Calculated properties

## single interstitial Ni atom in a-As₂Se₃, mean over cells' lowest sites
HSE06 on r²SCAN geometries results
remark: not checked against measurements; a learned potential made the glass; the guest binds to a flaw of the glass in some cells
(1+/0) defect level above the top of the valence band: 0.91 eV
(0/1-) defect level above the top of the valence band: 1.39 eV